DFT results

| Compound | Space group | Case | Functional | Remark | Result |
|---|---|---|---|---|---|
| TaMo4 | C2/m | - | MACE-MPA-0 (machine-learned potential) | - | formation energy per atom -0.1 eV/atom |
| YbPt | Pm-3m | +2.4% biaxial strain in the (111) plane | HSE06 | - | density of states within about 0.2 eV of the Fermi energy 0.398 states/eV per atom; mean Fermi speed 1.936 10⁵ m/s; ΔE vs. the undeformed cell 10.58 meV atom⁻¹; direction-averaged in-plane stress σip (positive for tension) 3.159 GPa |
| Pd3Ni3Cd2 | Pmmm | - | r2SCAN | - | mass per unit volume 10.40 g cm⁻³; average nearest-neighbor distance 2.682 angstrom; lattice parameter along the a axis 3.909 angstrom; b 3.920 angstrom; unit-cell edge length c 7.502 angstrom; avg. NN distance at the Pd site (12 neighbors) 2.739 angstrom |
| C18Br2F10N2S2 | P21/c | - | HSE06+D3 | - | theoretical lowest direct band-gap energy E_dir 3.217 eV |
| CuCoPtPd | Pmmm | - | r2SCAN | doubtful: it includes the strain energy of another functional's geometry | formation energy per atom -0.1 eV/atom |
| LiVOsSn | F-43m | on the lattice of LiNbOsSn | LDA | doubtful: the gap is so narrow that the bands may be crossed or inverted | theoretical energy band gap 0.1 eV |
| SnPtO4 | P2/m | - | MS-B86bl | doubtful: the gap is so narrow that the bands may be inverted | hole effective mass (harmonic mean over directions) 1.698 mₑ |
| yttrium(III) selenide | Ia-3 | - | MACE-MPA-0 (machine-learned potential) | without LO-TO splitting | top zone-centre optical mode 199 cm-1 |
| MgMoF6 | P-31c | -1.6% biaxial strain in the (0001) plane | HSE12s | - | theoretical energy band gap 2.8 eV |
| InSbSSe2 | P3m1 | - | r2SCAN+rVV10 | - | lattice parameter along the a axis 3.950 angstrom; unit-cell edge length c 9.415 angstrom; mass per unit volume 5.568 g cm⁻³; average nearest-neighbor distance 2.731 angstrom |
| manganese silicon nitride | P63/mmc | - | r2SCAN | not the ground state | c13 137.8 GPa; c33 752.6 GPa; c44 159.4 GPa; highest spin moment of any atom 2.731 μ_B; Poisson's ratio (Voigt–Reuss–Hill average) 0.217; longitudinal acoustic velocity (polycrystalline average) 9.598 km s⁻¹ |
| LaZn4Ga2 | Cmmm | at 5 GPa | r2SCAN | - | longest La–neighbour distance in the first coordination sphere 3.389 angstrom; ΔV/V0 -5.314 % |
| Ru2AgCu4 | R3m | - | SevenNet-0 (machine-learned potential) | - | isotropic shear modulus μ (Hill approximation) 24.33 GPa; Young's modulus (Voigt–Reuss–Hill average) 68.48 GPa; c11 170.5 GPa; c12 123.7 GPa; c13 81.86 GPa; c33 190.4 GPa |
| Rb3OsS4 | I4/mmm | - | PBEsol | - | atomic volume 28 Å³ per atom |
| Ti4FeZn | P4/mmm | - | PBEsol | - | lattice parameter along the a axis 2.933 angstrom; unit-cell edge length c 10.24 angstrom; mass per unit volume 5.894 g cm⁻³; average nearest-neighbor distance 2.642 angstrom |
| TiNb2Al | P42/mmc | on the lattice of TiNb2Sn | r2SCAN | - | average nearest-neighbor distance 2.687 angstrom; avg. NN distance at the Al site (12 neighbors) 2.953 angstrom |